| formula | symmetry | case | functional | remark | result | expt. |
|---|---|---|---|---|---|---|
| low quartz (SiO2) | - | (0001)-oriented surface, 12.7 Å thick film | rigid-ion Morse (force field) | - | surface energy 2.58 J m-2 | SiO2 (quartz, P3121): mean surface energy = 0.78 J/m² (powder) |
| gold antimonide (AuSb2) | Pa-3 | palladium replacing gold (Pd_Au), 1 out of 8 | r²SCAN | - | energy of substitution -0.85 eV | - |
| Sn3Si3N8 | P-6 | Bi substituting for Si, 1 in 6 | r²SCAN | doubtful | energy of substitution 6.37 eV | - |
| LiBeBO3 | P-1 | (010)-oriented surface, 11.9 Å thick film | GGA-PBEsol | - | average nearest-neighbor distance 1.491 angstrom; vertical distance between the film's topmost and bottommost nuclei 11.00 angstrom; minimum distance between any two atoms 1.309 angstrom | - |